Calculated properties

[HSE06 on r2SCAN geometries] amorphous In-Zn-O with In:Zn = 1:1, In atom (bonded to 6 O; to 5 O without the defect; 2.75 Å from the defect) at interstitial H (charge -1; as a hydroxyl; nearest metals Zn at 2.5 Å, In at 2.6 Å, In at 2.8 Å, Zn at 2.8 Å and In at 3.5 Å) (remark: such values missed their lab check, which had only other elements; a learned potential made the glass; it may ionize in a larger cell; metals trap two of the electrons, and in HSE06 such forms are almost never as stable as charge +1; includes a lasting rearrangement of the glass): ¹¹⁵In quadrupolar coupling constant C_Q = 178 MHz
[rev-vdW-DF2] bare buckled-dimer Si(100)-p(2×2) surface, band of the C-C stretch of CH3 bonded to C (mixed with the N-C stretch of CH2 bonded to C and N; N-C stretch of CH3 bonded to N; the 2nd highest in wavenumber of 3 such; one mode per cell) at the reacting site after the step Hf(NEtMe)4 → Hf(NEtMe)3* + NEtMe*, simulation cell of 1.2 nm² (remark: not checked against measurements; the product may have lower forms): infrared band strength per cell for out-of-plane polarisation = 5.5 km/mol
[PBE0-D3(BJ)//ωB97X-D3(BJ)] the gas-phase protolysis MgCp2 + HCOOH → Mg(HCOO)Cp + CpH (remark: the same calculation in ωB97M-V missed its lab check on activation energies): ΔH‡ (298 K, singlet path, vs. separated reactants) = -31.1 kJ mol⁻¹
[PBE0-D3(BJ) on r2SCAN+rVV10 geometries] amorphous La2Si2O7, one H2 molecule, at one cell's bottleneck, in a ring of 2 La, 3 Si and 5 O atoms, centred 1.76 Å from the nearest atom of the undisturbed glass, closest contact H to O 1.96 Å (remark: not checked against measurements; a learned potential made the glass; a structure isn't fully relaxed; the top is approximate, as no saddle converged): activation energy of permeability (peak of the lowest-barrier path across the glass, gas-phase reference) = 0.88 eV, diffusion barrier (highest point on the lowest-barrier path through the glass, relative to the lowest-energy site) = 0.87 eV
[r2SCAN on HSE06 geometries] beta-Si3N4 [P63/m], interstitial Ag, charge 0, spin 1/2, about C3h symmetry, nucleus: Si with 4 N at 1.73 to 1.74 Å, 6.05 Å from the atom with the most spin, mean of 6 alike (remark: the isotropic part lacks core polarization): isotropic hyperfine constant a(²⁹Si) = -2.70 MHz, b(²⁹Si) (A∥ = a + 2b) = -0.04 MHz
[r2SCAN+rVV10 on rescaled r2SCAN geometries] Ti2AlC [P6_3/mmc, no. 194], Cl bound to the C vacancy, Cl coordination: 6 Ti, incl. E_f(V_C) vs. elemental C, Cl source: Cl2 gas (remark: not checked against measurements): E_sol (no ZPE) = 1.46 eV, energy of dissolution (r2SCAN ZPVE included) = 1.51 eV
[DFT (r2SCAN)] GaAs [F-43m, no. 216], V_As at the Ga core of the Lomer edge dislocation, Burgers vector 1/2⟨110⟩, line along ⟨110⟩, glide plane (001), core structure: 5/7 ring, one defect per 16.0 Å of line (remark: the crystal between the cell's cores is strongly sheared): distance from the dislocation core center to the most stable site, q = +1 = 3.4 angstrom, excess Voronoi cell volume in the defect-free core at its preferred segregation site (charge state +1) = -6.0 %
[DFT (r2SCAN)] Al3Hf [I4/mmm, no. 139], freestanding 0.23 nm (112) film, D0₂₂ structure, 1 atomic layer, 300 K, current along [11-1] (remark: not checked against measurements; the relaxation wasn't fully converged; magnetic here, unlike the bulk, perhaps spuriously; functionals differ widely on its moments): ballistic conductance normalised to width = 2.78 G₀/nm, ballistic conductance per unit area = 0.918 ×10¹⁵ S/m², ballistic conductance per unit area relative to bulk = 1.89, fraction of bulk conductivity at the same constant scattering time = 1.55, majority-spin fraction of the ballistic conductance = 48 %
[r2SCAN+rVV10] InAs(110) surface without adsorbates, reaction Zn(C2H5)2(g) → ZnC2H5* + C2H5* (dissociative adsorption; ZnC2H5 goes to the As atom and C2H5 to the In atom) at two bonded surface atoms (bare In and bare As), surface supercell of 1.57 nm² (remark: not checked against measurements): adsorption energy before reaction (negative if bound) = -1.01 eV, energy of the product relative to the separated reactants = -1.22 eV
[PBE0-D3(BJ)//ωB97X-D3(BJ)] gas-phase dissociative ionization e⁻ + AlCl2(iPr-amd) → AlCl(iPr-amd)⁺ + Cl + 2 e⁻, iPr-amd: N,N'-diisopropylacetamidinato (remark: not checked against measurements): thermochemical reaction threshold ΔE(0 K) = 10.71 eV
[PBE0-D3(BJ)//ωB97X-D3(BJ)] bimolecular gas-phase exchange RuOF4 + BCl3 → RuOClF3 + BCl2F (remark: not checked against measurements): reaction enthalpy ΔH_r (298 K) = -99.1 kJ mol⁻¹
[CCSD(T)//ωB97X-D3(BJ)] the gas-phase dissociative ionization e⁻ + MgCl(OtBu) → MgCl⁺ + OtBu + 2 e⁻ (remark: not checked against measurements): thermochemical reaction threshold ΔE(0 K) = 11.99 eV
[r2SCAN ΔSCF on HSE06 geometries] HfO2/SiO2 on Si0.75Ge0.25(001) strained to Si, Si atom (bonded to 1 O at 1.63 Å, 1 C at 1.86 Å and 2 Ge at 2.37 Å; bonded to the added C; 0.4 Å into the Si0.75Ge0.25 from the Si0.75Ge0.25/SiO2 interface at the channel's lower face) at a Si dangling bond (backed by two Ge and one O) with added CH3 (charge 0; 1.1 Å into the amorphous SiO2 from the Si0.75Ge0.25/SiO2 interface at the channel's lower face) in a stack (remark: atoms' shifts narrowly missed their lab check; one small model of the interface; the alloy is an ordered stand-in; the frozen core made Si's shifts 12% too large in test molecules): Si 2p core-level shift (CLS) from the mean binding energy inside the Si0.75Ge0.25 in the absence of the defect = 1.04 eV
[PBEsol ΔSCF on r2SCAN geometries] Ti3AlC(001)/m-HfO2(001)/Ti3AlC(001) stack, Ti atom (bonded to 2 C at 2.02 Å, 1 O at 2.05 Å and 2 Al at 2.83 to 2.91 Å; bonded to the added O; 2.2 Å into the electrode from the electrode's other outer plane) at interstitial O (4.1 Å into the electrode from the electrode's outer plane) in a stack (remark: atoms' shifts narrowly missed their lab check; one small model of the interface; the stack's own moments are left out): Ti 2p3/2 XPS peak position in binding energy (E_F = 0, calibrated to one measured peak) = 454.69 eV, ΔBE of Ti 2p (reference: mean line inside the electrode, defect absent) = 0.10 eV, initial-state term of the Ti 2p XPS chemical shift, measured from the mean peak position within the electrode of the model without the defect = -0.03 eV, Ti 2p CLS, final-state part (ref. electrode interior mean, no defect) = 0.13 eV
[r2SCAN on r2SCAN+rVV10 geometries] amorphous SiOCN network in which 11% of the atoms are hydrogen (simulation cell Si40O40N18C10H14), reaction Si-C + HCl → Si-Cl + H-C of one molecule with one Si-C bond, representative 1.88 Å bond, attacked Si with 2 O, 1 N and 1 C neighbours, leaving C with 4 Si neighbours at 105°, 111° and 122° to the bond (remark: barely checked against measurements; the glass is a bond-switching model; probably about 0.2 eV too low, to judge by coupled cluster on molecules; the highest of 2 saddles; a higher saddle may lie on the way): saddle-point energy (isolated molecule + pristine glass taken as zero) = 2.00 eV, energy barrier relative to the most stable pre-reaction complex at the bond = 2.20 eV
[r2SCAN+rVV10] HBr adsorbed on bare rutile GeO2(110), coverage 0.93 per nm², reacted: split into Br (on Ge) and H (on O), 1 Br-H bond opened: shortest bond from adsorbate Br to surface Ge = 2.40 angstrom, shortest bond from adsorbate H to surface O = 0.99 angstrom, smallest H-acceptor separation among surface-donated O-H···Br hydrogen bonds = 2.30 angstrom
[r2SCAN on r2SCAN+rVV10 geometries] fluorinated monoclinic HfO2(001), with 7.6 bridging F per nm², surface Hf atom (bonded to 4 O and 2 F, and to Cl of the adsorbate; 1.0 Å below the adsorbate-free surface's top heavy atom) beside intact adsorbed ZrCl4, coverage 0.95 per nm² (remark: one of several forms of this termination; the surface is metastable, as it has a lower form): ground-state partial charge on Hf from Bader analysis = 2.65 e, QTAIM charge of Hf in the presence of the core hole, including the hole's charge = 2.80 e
[r2SCAN+rVV10] bare bixbyite In2O3(111), etch step COF2(g) → COF (on 1 In and 1 O) + F (on 2 In), with the surface's In-O parted (COF2 breaking its C-F bond), 1.78 nm² cell: ΔZPE_rxn (separated reactants → product) = 0.03 eV
[HISS] interstitial O near the a-ZrO2/a-Al2O3 interface, depth of 3.2 Å in amorphous ZrO2 from interface 2, 2 O neighbor(s) in charge state +2, 3 Zr neighbor(s) in charge state -2 (remark: one site in one model; the defect moves or rebonds away from this site; its depth differs with its charge; the same calculation in HSE06 missed its lab check): effective U for charge state 0 = 0.74 eV, effective U for charge state -1 = -0.41 eV
[RPBE//rev-vdW-DF2] the reaction Si2H6* → 2 SiH3* on Si-terminated C54-TiSi2(111) precovered with 1.7 C6H6 per nm², 1.82 nm² cell (remark: the saddle is mainly another motion than the bond's breaking; further bonds break past the saddle): reverse E_a relative to isolated adsorbed products = 0.56 eV, transition-state energy relative to the gas-phase reactant = 0.54 eV
[HISS] alpha-GaN, Ca–vacancy complex (CaGa–VGa), net spin moment: 2 μB for charge +2, 1 μB for charge +1 (remark: the same atoms are lower as another defect; such values missed their lab check): vertical emission energy for radiative capture of an electron by the defect in charge state +2 = 2.38 eV, vertical photoionisation energy for electron release from charge state +1 = 3.95 eV, vertical emission energy for radiative capture of a hole by the defect in charge state +1 = 0.11 eV, vertical optical ionization energy, hole to the valence band, initial charge state +2 = 1.68 eV
[DFT (r2SCAN)] an extra Zn atom in amorphous W2C, relaxed from the largest voids, mean over sites (remark: a learned potential made the glass): q_Bader(Zn) at the energy minimum = 0.05 e, Bader volume of Zn at its equilibrium site = 10.9 Å3, magnetic moment on Zn at its relaxed site = 0 Bohr magnetons, nearest-neighbor distance of Zn in the relaxed structure = 2.14 angstrom
[r2SCAN+rVV10] Ru(0001) surface with a (2×2) overlayer of O in hcp hollows at 0.25 ML coverage, band of the C-C stretch of CH bonded to two C and Pt (mixed with the bend of CH bonded to two C and Pt; antisymmetric deformation of CH3 bonded to Pt; the highest in wavenumber of 4 such; one mode per cell) at the reacting site after the step Pt(MeCp)Me3 → C9H15Pt* + H* (Pt(MeCp)Me3 dissociates at a C-H bond of the ring's methyl), simulation cell of 1.0 nm² (remark: not checked against measurements; the product may have lower forms): infrared band strength per cell for out-of-plane polarisation = 0.6 km/mol
[RPBE//r2SCAN+rVV10] pristine Pt(111) surface, reaction WF5* → WF4* + F* (further dissociation; following WF6 → WF5* + F*; the grafted W is bonded to one Pt of the surface), surface supercell of 1.07 nm² (remark: not checked against measurements; its electronic state is in doubt): activation barrier = 1.13 eV, activation energy of the reverse reaction = 0.13 eV
[r2SCAN+rVV10] a bilayer of MoSiGeN4 (N-Ge-N-Mo-N-Si-N from the bottom) on MoSi2N4 in AbBcBbA BcCaCcB stacking, sites lettered from the bottom, anions in capitals, strained to a common lattice (remark: not checked against measurements): d_int (distance between the layers' facing atomic planes) = 2.905 angstrom, change in electrostatic potential from the bottom vacuum to the top vacuum = 709.4 mV, rigid-layer shear mode frequency = 19.2 cm⁻¹, rigid-layer LBM frequency = 33.1 cm⁻¹, electron transfer between the layers (positive when the upper layer gains electrons) = -2.46 ×10¹² cm⁻²
[DFT (r2SCAN)] monoclinic ZrO2, N atom occupying an O lattice site (NO), O site type: 3 × Zr at mean 2.09 Å, spin polarization 1 μB at q = 0 and 0 μB at q = -1, metastable minimum used for q = -1 (remark: one charge is never the lowest (negative U); such values missed their lab check): Franck–Condon energy E_FC in final charge state 0, from the ground-state geometry of initial charge state -1 = 1.00 eV, S_HR in charge state 0, from the geometry of charge state -1 = 22, effective mode energy in charge state 0, one-dimensional 0/-1 configuration coordinate = 38 meV, Franck–Condon energy E_FC in final charge state -1, from the ground-state geometry of initial charge state 0 = 1.06 eV, S_HR in charge state -1, from the geometry of charge state 0 = 23, effective mode energy in charge state -1, one-dimensional 0/-1 configuration coordinate = 40 meV
[binary-encounter-Bethe (BEB) theory on G0W0 levels//ωB97X-D3(BJ)] gaseous SbH2Cl, name: chlorodihydridoantimony (remark: this method missed its lab check): maximum total EI cross section = 9.19 Å²
[one-shot HSE06 on r2SCAN+rVV10 orbitals and geometries] nonpolar o-phase (Pbcn) Hf0.5Zr0.5O2 (010) film with 6 layers of metal ions and vacuum on both sides, indices defined for lattice constants 4.9, 5.7, 5.2 Å, hafnium and zirconium occupying alternate planes, double-sided adsorption with 1 H2O per side in a 26 Å² cell (remark: not checked against measurements; it may have no barrier to the lower form; sensitive to the arrangement of H; only metastable; the k-mesh can miss a band edge): electron affinity χ on the side with the higher vacuum level = 2.10 eV, EA (lower-vacuum-level face) = 1.56 eV
[r2SCAN-D4//ωB97X-D3(BJ)] gas-phase ligand exchange via proton transfer PtF6 + CH3C(O)OH → Pt(CH3C(O)O)F5 + HF (remark: the same calculation in ωB97M-V missed its lab check on activation energies; strong spin-orbit coupling is left out): TS enthalpy relative to isolated reactants (triplet surface, T = 298 K) = 41.8 kJ mol⁻¹
[DD-PBE0 on HSE06 geometries] wurtzite AlN, Be–Be complex (BeAl–BeAl), charge -1, spin 1/2, about Cs symmetry, nucleus: Al with 4 N at 1.87 to 1.91 Å, 1.88 Å from the atom with the most spin, mean of 2 alike (remark: the isotropic part lacks core polarization): a_iso(²⁷Al) = -29.8 MHz, b(²⁷Al) = (A_∥ − A_iso)/2 = 1.04 MHz
[DD-RSH-CAM] bixbyite La2O3, Pd atom occupying a La lattice site (PdLa), substitutional site 8a, coordination number 6 with O ligands, mean bond length at the site 2.45 Å (remark: the carriers may be the host's own; a charge may not be stable; a further charge may be stable): max. stable charge state q = 3 e
[ωB97M-V/SMD//B3LYP-D4] aqueous reaction of OH⁻ and N(CH3)4⁺ with Si(OH)2F-NHSiH3 (a model cluster for Si3N4) that breaks the Si–N bond, associative route in 1 M pre-associated etchant with 3 extra explicit solvent waters (remark: this method missed its lab check; the change with temperature is unreliable; ωB97M-V's Si-N barriers are far below those from measured etch rates): ΔG‡ at 80 °C (maximum rise in G from the reactants or any prior minimum) = 63.5 kJ mol⁻¹, log10 of the Eyring rate constant per bond (s⁻¹) at 80 °C and 1 M preassociated etchant = 3.5